Calculated properties

r2SCAN+rVV10 predicts that orthorhombic CsK₂BSe₃ (Pmmn) has a per-atom electron population of the occupied Cs(5p) states of 6.0, a barycentre of the filled part of the Cs 5p band referenced to the valence band edge E_v of -8.59 eV, a per-atom electron population of the occupied K(3p) states of 6.0, a barycentre of the filled part of the K 3p band referenced to the valence band edge E_v of -13.76 eV, a per-atom electron population of the occupied B(2p) states of 2.3 and a per-atom electron population of the occupied Se(4p) states of 4.9.

r2SCAN+rVV10 predicts that monoclinic MgZn₂Br₆ (C2/c) has a per-atom electron population of the occupied Zn(3d) states of 10, a barycentre of the filled part of the Zn 3d band referenced to the valence band edge E_v of -5.77 eV, a per-atom electron population of the occupied Br(4p) states of 5.6 and a barycentre of the filled part of the Br 4p band referenced to the valence band edge E_v of -1.81 eV.

r2SCAN+rVV10 predicts that hexagonal La₃SnN (P6₃/mmc) has a per-atom electron population of the occupied La(5d) states of 1.9, a mean energy of the filled lanthanum 5d states measured from the Fermi level of -2.04 eV, a per-atom electron population of the occupied La(4f) states of 0.2, a mean energy of the filled lanthanum 4f states measured from the Fermi level of -1.96 eV, a per-atom electron population of the occupied Sn(5s) states of 1.4 and a mean energy of the filled tin 5s states measured from the Fermi level of -7.08 eV.

r2SCAN+rVV10 predicts that FeTaTe3 (P21/m) has a per-atom electron population of the occupied Te(5p) states of 4.3 and a barycentre of the filled part of the Te 5p band referenced to the valence band edge E_v of -3.11 eV.

r2SCAN predicts that triclinic La₃Y₁₃O₂₄ (P1) has a per-atom electron population of the occupied O(2p) states of 4.9 and a barycentre of the filled part of the O 2p band referenced to the valence band edge E_v of -1.32 eV.

r2SCAN gives tetragonal Y₂Au₃Ga₄Al (P4̄m2) a per-atom electron population of the occupied Y(4d) states of 2.0, a mean energy of the filled yttrium 4d states measured from the Fermi level of -2.48 eV, a per-atom electron population of the occupied Au(5d) states of 9.5, a mean energy of the filled gold 5d states measured from the Fermi level of -5.48 eV, a per-atom electron population of the occupied Ga(4s) states of 1.1 and a mean energy of the filled gallium 4s states measured from the Fermi level of -6.94 eV.

r2SCAN+rVV10 gives cubic BaSr₂F (Fd3̄m) a per-atom electron population of the occupied Ba(5p) states of 6.0, a mean energy of the filled barium 5p states measured from the Fermi level of -14.65 eV, a per-atom electron population of the occupied F(2p) states of 5.8 and a mean energy of the filled fluorine 2p states measured from the Fermi level of -8.01 eV.

r2SCAN+rVV10 predicts that NaCuTeSe3 (P21/m) has a per-atom electron population of the occupied Cu(3d) states of 9.8, a mean energy of the filled copper 3d states measured from the Fermi level of -2.29 eV, a per-atom electron population of the occupied Te(5s) states of 2.0, a mean energy of the filled tellurium 5s states measured from the Fermi level of -12.21 eV, a per-atom electron population of the occupied Te(5p) states of 3.2 and a per-atom electron population of the occupied Se(4p) states of 4.7.

r2SCAN predicts that hexagonal YCo₃Zn₂ (P6/mmm) has a per-atom electron population of the occupied Y(4d) states of 2.5, a mean energy of the filled yttrium 4d states measured from the Fermi level of -2.64 eV, a per-atom electron population of the occupied Co(3d) states of 7.8, a mean energy of the filled cobalt 3d states measured from the Fermi level of -2.37 eV, a per-atom electron population of the occupied Zn(3d) states of 9.9 and a mean energy of the filled zinc 3d states measured from the Fermi level of -7.64 eV.

r2SCAN+U gives trigonal FeInIrO₆ (P3̄1c) a per-atom electron population of the occupied Fe(3d) states of 5.6, a barycentre of the filled part of the Fe 3d band referenced to the valence band edge E_v of -6.40 eV, a per-atom electron population of the occupied In(5s) states of 0.5, a barycentre of the filled part of the In 5s band referenced to the valence band edge E_v of -5.36 eV, a per-atom electron population of the occupied In(5p) states of 0.6 and a barycentre of the filled part of the In 5p band referenced to the valence band edge E_v of -4.34 eV.

r2SCAN+rVV10 predicts that orthorhombic BiSeCl (Pnma) has a per-atom electron population of the occupied Bi(6s) states of 2.0, a barycentre of the filled part of the Bi 6s band referenced to the valence band edge E_v of -9.55 eV, a per-atom electron population of the occupied Bi(6p) states of 2.2, a per-atom electron population of the occupied Se(4p) states of 4.5, a barycentre of the filled part of the Se 4p band referenced to the valence band edge E_v of -1.49 eV and a per-atom electron population of the occupied Cl(3p) states of 5.5.

r2SCAN+rVV10 predicts that orthorhombic MgBr₂·H₂O (Pnma) has a per-atom electron population of the occupied O(2p) states of 5.1, a barycentre of the filled part of the O 2p band referenced to the valence band edge E_v of -4.54 eV, a per-atom electron population of the occupied H(1s) states of 0.4, a barycentre of the filled part of the H 1s band referenced to the valence band edge E_v of -7.34 eV, a per-atom electron population of the occupied Br(4p) states of 5.7 and a barycentre of the filled part of the Br 4p band referenced to the valence band edge E_v of -1.15 eV.

r2SCAN gives triclinic Ni₂RhPt₈ (P1̄) a per-atom electron population of the occupied Ni(3d) states of 8.6, a mean energy of the filled nickel 3d states measured from the Fermi level of -2.30 eV, a per-atom electron population of the occupied Rh(4d) states of 8.2, a mean energy of the filled rhodium 4d states measured from the Fermi level of -2.73 eV, a per-atom electron population of the occupied Pt(5d) states of 8.9 and a mean energy of the filled platinum 5d states measured from the Fermi level of -3.56 eV.

r2SCAN predicts that tetragonal Ba₂Ca₂Mg (I4/mmm) has a per-atom electron population of the occupied Ba(5p) states of 6.0 and a mean energy of the filled barium 5p states measured from the Fermi level of -14.38 eV.

r2SCAN gives rhombohedral Tl₂HfW₃O₁₂ (R3̄m) a per-atom electron population of the occupied W(5d) states of 3.0, a barycentre of the filled part of the W 5d band referenced to the valence band edge E_v of -4.13 eV, a per-atom electron population of the occupied O(2p) states of 4.9 and a barycentre of the filled part of the O 2p band referenced to the valence band edge E_v of -2.22 eV.

r2SCAN gives tetragonal Zr₃Cu₄Sn₄ (I4̄2m) a per-atom electron population of the occupied Zr(4d) states of 3.2, a mean energy of the filled zirconium 4d states measured from the Fermi level of -2.24 eV, a per-atom electron population of the occupied Cu(3d) states of 9.6, a mean energy of the filled copper 3d states measured from the Fermi level of -3.68 eV, a per-atom electron population of the occupied Sn(5s) states of 1.4 and a mean energy of the filled tin 5s states measured from the Fermi level of -7.63 eV.